{"compound": "Xe (xenon)", "space_group": "Pm3̄n, No. 223", "method": "r2SCAN+D3(BJ)-ATM+SOC", "calculated minimum direct band gap [eV]": 6.372, "expt.": "Xe (fcc, Fm-3m): band gap = 9.3 eV"}